| compound | space group | system | functional | remark | result |
|---|---|---|---|---|---|
| Ge3Si | P-6m2 | - | PBE | - | bulk modulus 67 GPa |
| hafnium titanium oxide (HfTi$_3$O$_8$) | Cmmm, No. 65 | +0.75% uniaxial strain parallel to [010] | GFN1-xTB (tight binding) | - | volume 9.7 Å³ per atom |
| titanium vanadium oxide (TiVO$_3$) | R$\bar{3}$, No. 148 | (0001) biaxial strain, ε = -1% | PBE | not the ground state | strain normal to the (0001) plane 1.009 % |
| normal spinel Mg$_2$O$_4$Sn | Fd$\bar{3}$m, No. 227 | - | PBE | - | lowest optical phonon at the zone centre (negative if imaginary) 143.1 cm⁻¹; mean electronic relative permittivity 3.872; long-wavelength refractive index (mean over directions) 1.968; birefringence (extraordinary less ordinary index) 0.000 |